an O vacancy near the interface of amorphous Al2O3 on amorphous InGaZn4O7, 3.0 Å into the amorphous Al2O3 from interface 1, at a site bonded to 3 Al by HISS (remark: one site in one model; shallow levels aren't counted; the defect moves or rebonds away from this site; a lower structure may be missing) → q for E_VBM ≤ EF ≤ E_CBM in a-InGaZn4O7 2 e
oxygen vacancy (V_O) close to the interface between amorphous HfO2 and amorphous InGaZn4O7, depth in a-HfO2 = 1.0 Å, relative to interface 1 by DFT (r2SCAN) (remark: one site in one model; shallow levels aren't counted; the defect moves or rebonds away from this site; a lower structure may be missing) → q for E_VBM ≤ EF ≤ E_CBM in a-InGaZn4O7 2 e